Task: estimate the hybrid DFT (HSE06) result for the (100) facet of LaAg$_2$Si$_2$ (I4/mmm) (4.3 Å thick film).
Answer: computed energy gap 0.0 eV

Q: What does hybrid DFT (HSE06) give for the (10-11) facet of Ru$_4$Ir (R-3m) (4.6 Å thick film)?
A: The computed energy gap is 0.0 eV.

Q: What does DFT (PBEsol) give for BaHSeBr (Cmc2$_1$)?
A: The computed energy gap is 2.8 eV.

Q: What does MS1 give for CeSnS$_4$ (P4/mmm)?
A: The computed energy gap is 0.0 eV.

Task: estimate the hybrid DFT (HSE06) result for a (100)-cut slab of BaPtGa$_3$ (~11 Å thick, outermost Ga replaced by Al).
Answer: computed energy gap 0.0 eV

Q: What does DFT-LDA give for SeO3 (R-3c)?
A: The computed energy gap is 0.8 eV.

Task: estimate the r2SCAN+SOC result for HfFeP (Pnma).
Answer: computed energy gap 0.0 eV

Q: What does sX-LDA give for hafnium germanate (P2$_1$2$_1$2)?
A: The computed energy gap is 4.9 eV.

Q: What does hybrid DFT (HSE06) give for the (110) facet of La$_4$GeP$_2$ (Cmcm) (8.1 Å thick film)?
A: The computed energy gap is 0.0 eV.

Q: What does HSEsol give for the (010) facet of KRuPb$_2$O$_6$ (P2$_1$/c) (12.5 Å thick film)?
A: The computed energy gap is 0.0 eV.

Q: What does HISS give for the (101) facet of Ti$_2$Ta$_2$NbRu$_5$ (P4/mmm) (12.0 Å thick film)?
A: The computed energy gap is 0.0 eV.

Q: What does hybrid DFT (HSE06) give for the (001) surface of LaIrZn (Pnma) (12.3 Å film)?
A: The computed energy gap is 0.0 eV.

Q: What does DFT-LDA give for the (11-20) surface of ScAuGa (P63/mmc) (8.8 Å film)?
A: The computed energy gap is 0.0 eV.

Task: estimate the TASK result for Sr$_2$PtH$_6$ (Cmce).
Answer: computed energy gap 2.1 eV

Task: estimate the PBEsol+DMFT result for Hf$_2$TiC$_2$ (C2/m).
Answer: computed energy gap 0.0 eV

Task: estimate the hybrid DFT (HSE06) result for the (110) facet of Mg$_3$PtAu$_2$ (P4/mmm) (6.7 Å thick film).
Answer: computed energy gap 0.0 eV